First-principles data

[r2SCAN on HSE06 geometries] m-zirconia, Ga_Zr-F_O, charge +1, spin 1/2, on the O site with 3 Zr at a mean 2.09 Å, about C1 symmetry, nucleus: F with 2 Zr at 2.10 to 2.12 Å and 1 Ga at 2.40 Å, part of the defect, 2.78 Å from the atom with the most spin (remark: a lower, rearranged state exists; in a test radical the isotropic part was over 25% off the all-electron value): Fermi contact hyperfine constant for ¹⁹F = -5.52 MHz, anisotropic ¹⁹F hyperfine constant b (A∥ = a + 2b) = 3.81 MHz
[transition-state theory with Eckart tunneling on ωB97M-V//ωB97X-D3(BJ)] the gas-phase ligand exchange TaHF4 + SiH4 → TaH2F3 + SiH3F (remark: not checked against measurements): log10 rate constant (cm3 molecule-1 s-1, 100 °C, high-P limit) = -24.9, log10 rate constant (cm3 molecule-1 s-1, 200 °C, high-P limit) = -22.5, log10 rate constant (cm3 molecule-1 s-1, 300 °C, high-P limit) = -20.9, log10 rate constant (cm3 molecule-1 s-1, 400 °C, high-P limit) = -19.7
[LAK on r2SCAN geometries] In-Ga-Zn oxide (amorphous, 1:2:1 metal atomic ratio), Zn atom (bonded to 4 O; 3.45 Å from the defect) at an O vacancy (charge 0; the missing O was bonded to 2 Ga and 1 Zn; nearest metals Ga at 1.6 Å, Ga at 1.9 Å, Zn at 2.6 Å, Ga at 3.0 Å and Ga at 3.1 Å) (remark: such values missed their lab check; a learned potential made the glass): electric quadrupole interaction constant C_Q(⁶⁷Zn) = -37.8 MHz
[DFT-r2SCAN] a-InGaO (In:Ga = 3:1), In atom (bonded to 6 O; to 7 O without the defect; 2.60 Å from the defect) at interstitial H (charge -1; as a hydroxyl; nearest metals In at 2.5 Å, In at 2.5 Å, In at 2.6 Å, In at 2.8 Å and In at 3.2 Å) (remark: not checked against measurements; a learned potential made the glass; metals trap two of the electrons, and in HSE06 such forms are almost never as stable as charge +1; includes a lasting rearrangement of the glass; without the cell's charged background, about 0.2 eV higher per unit of positive charge; with the core hole its sign may differ): initial-state In 1s core-level shift (CLS) from the mean In binding energy in the defect-free film = -0.66 eV, initial-state In 1s core-level binding energy shift relative to the same atom in the defect-free structure = -0.84 eV